## monoclinic Na4K4AsPCl2 [Pm, No. 6]
PW91 results
ΔE_f: -0.8 eV atom⁻¹

## orthorhombic TiSiO4 [Cmmm, No. 65]
GGA-PBE results
remark: doubtful: it includes the strain energy of another functional's geometry
ΔE_f: -2.8 eV atom⁻¹

## monoclinic In6Se5S [Cm, No. 8]
r2SCAN+rVV10 results
remark: doubtful: it includes the strain energy of another functional's geometry
ΔE_f: -0.7 eV atom⁻¹

## TaW2Mo [C2/c]
PET-OMat-S (machine-learned potential) results
ΔE_f: -0.1 eV atom⁻¹

## monoclinic Bi4Sb4Se6Te5S [Pm, No. 6]
PBEsol+D3 results
remark: doubtful: it includes the strain energy of another functional's geometry
ΔE_f: -0.3 eV atom⁻¹

## monoclinic lithium copper oxide LiCuO2 [C2/m, No. 12]
GGA-PBEsol results
ΔE_f: -1.2 eV atom⁻¹

## rhombohedral gallium scandium indium oxide Ga2ScInO6 [R3, No. 146]
GGA-PBE results
ΔE_f: -2.1 eV atom⁻¹

## monoclinic ZnMgGe2O4 [Pm, No. 6]
MS2 results
remark: doubtful: it includes the strain energy of another functional's geometry
ΔE_f: -1.4 eV atom⁻¹

## hexagonal GaInSSe [P-6m2, No. 187]
PBEsol+D3(BJ) results
remark: doubtful: it includes the strain energy of another functional's geometry
ΔE_f: -0.6 eV atom⁻¹

## rhombohedral indium gallium sulfide InGaS3 [R3c, No. 161]
DFT-LDA results
remark: doubtful: it includes the strain energy of another functional's geometry
ΔE_f: -0.7 eV atom⁻¹

## PdSn [Pnma]
MACE-MPA-0 (machine-learned potential) results
ΔE_f: -0.5 eV atom⁻¹

## HfZr2TiSi4 [Pm]
MACE-MPA-0 (machine-learned potential) results
ΔE_f: -0.9 eV atom⁻¹